Simulation summary

We ran DFT-HSE06 on the (C$_{\mathrm{O}}$–P$_{\mathrm{Si}}$) defect complex in quartz (SiO$_2$) (No. 154) (total spin moment of 0 μB in the +3 charge state and 1 μB in the +2 charge state) (remark: one charge is never the lowest (negative U); the pair isn't bound at some charges; an unsure charge correction) and found that its generalised configuration coordinate offset ΔQ between the +3 and +2 charge states is 9.09 amu^½ Å and its ΔR$_{max}$ between charge states +3 and +2 is 0.81 Å. We ran HISS on C on O's site next to Sn on Hf's site in monoclinic HfO2 (P21/c) (on the O site with 3 Hf neighbours at a mean 2.08 Å, net spin 0 μB at charge +2 and 1 μB at charge +1, in a metastable form at charge +1) (remark: it has rearranged away from the named sites; one charge is never the lowest (negative U); such values missed their lab check) and found that its vertical PL energy, conduction band electron captured by the defect at q = +2 is 0.17 eV and its E$_{abs}$ for electron photoemission to the conduction band from q = +1 (vertical) is 2.48 eV.